* a-InGaZnO4 (cooling rate 270 K/ps), O atom (bonded to 3 In and 1 Zn; 3.08 Å from the defect) at an O vacancy holding one H (charge +1; as H on metal; the missing O was bonded to 1 In and 2 Zn; nearest metals Zn at 1.8 Å, In at 2.2 Å, Zn at 2.3 Å, In at 2.8 Å and Ga at 3.1 Å): LAK on r2SCAN geometries (remark: such values missed their lab check; a learned potential made the glass; includes a lasting rearrangement of the glass; the sign means little, as η is near 1) ¹⁷O NMR quadrupolar coupling parameter C_Q -1.85 MHz
* amorphous In-Zn oxide (In:Zn = 1:1), O atom (bonded to 3 In and 1 Zn; 3.00 Å from the defect) at an O vacancy holding two H (charge 0; as two H on metals; the missing O was bonded to 3 In and 1 Zn; nearest metals Zn at 1.9 Å, In at 2.1 Å, In at 2.2 Å, In at 2.7 Å and Zn at 3.2 Å): HSE06 on r2SCAN geometries (remark: such values missed their lab check; a learned potential made the glass) ¹⁷O NMR quadrupolar coupling parameter C_Q -2.82 MHz
* non-crystalline In-Zn oxide of metal composition In:Zn = 5:1, O atom (bonded to 3 In and 1 Zn at 2.12 to 2.29 Å), defect-free, quenched sample 2: r²SCAN (remark: such values missed their lab check; a learned potential made the glass; the sign means little, as η is near 1) ¹⁷O NMR quadrupolar coupling parameter C_Q -3.77 MHz, quadrupolar asymmetry parameter η_Q 0.93
* amorphous In-Ga-Zn oxide (In:Ga:Zn = 10:1:1), O atom (bonded to 4 In; 3.72 Å from the defect) at interstitial H (charge -1; as H on metal; nearest metals In at 1.9 Å, In at 2.0 Å, Ga at 2.8 Å, Ga at 3.0 Å and In at 3.1 Å): r²SCAN (remark: such values missed their lab check; a learned potential made the glass; usually not the lowest form at this charge) ¹⁷O NMR quadrupolar coupling parameter C_Q -3.01 MHz, quadrupolar asymmetry parameter η_Q 0.71
* amorphous In-Ga-Zn-O (In:Ga:Zn = 1:2:1), O atom (bonded to 3 Ga and 1 Zn at 1.92 to 2.21 Å), defect-free, quenched sample 1: r²SCAN (remark: such values missed their lab check; a learned potential made the glass) ¹⁷O NMR quadrupolar coupling parameter C_Q 3.75 MHz, quadrupolar asymmetry parameter η_Q 0.24
* amorphous In-Ga-Zn-O (In:Ga:Zn = 5:1:6), O atom (bonded to 4 In at 2.13 to 2.29 Å), defect-free, quenched sample 4: HSE06 on r2SCAN geometries (remark: such values missed their lab check; a learned potential made the glass) ¹⁷O NMR quadrupolar coupling parameter C_Q 3.84 MHz
* non-crystalline In-Ga oxide of metal composition In:Ga = 1:1, O atom (bonded to 3 Ga at 1.84 to 2.07 Å), defect-free, quenched sample 1: LAK on r2SCAN geometries (remark: such values missed their lab check; a learned potential made the glass) ¹⁷O NMR quadrupolar coupling parameter C_Q 4.37 MHz
* amorphous In-Ga-Zn-O (In:Ga:Zn = 4:1:1), O atom (bonded to 2 In and 1 Zn; to 3 In and 1 Zn without the defect; 2.65 Å from the defect) at an O vacancy (charge +2; the missing O was bonded to 3 In and 1 Zn; nearest metals In at 2.4 Å, In at 2.6 Å, Zn at 2.6 Å, In at 2.7 Å and In at 3.3 Å): HSE06 on r2SCAN geometries (remark: such values missed their lab check; a learned potential made the glass) ¹⁷O NMR quadrupolar coupling parameter C_Q 4.51 MHz